{"compound": "OsGa₃", "space_group": "P4₂/mnm", "system": "+2.4% biaxial strain parallel to (001), zero out-of-plane strain", "method": "r²SCAN", "calculated min. direct gap [eV]": 1.070}